[hybrid DFT (HSE06)] a Ga dangling bond (backed by three N) near the interface of SiO2 on the polar faces of Al0.25Ga0.75N, 0.6 Å into the Al0.25Ga0.75N from interface 1, the metal face, (0001), of Al0.25Ga0.75N against SiO2, total charge +1, reaction: Ga-H + H on an anion → bare Ga + H2 (remark: one path at one site in one model; the reactants have a lower arrangement; not checked against measurements): E_IS relative to isolated DB⁰ + H₂(g) + h⁺ at the Al₀.₂₅Ga₀.₇₅N VBM = -3.35 eV